Computed values

When RuF2Cl2 (Cmmm) is calculated with rVV10 (remark: not the ground state), the magnetization M is 0.4 μ_B/atom.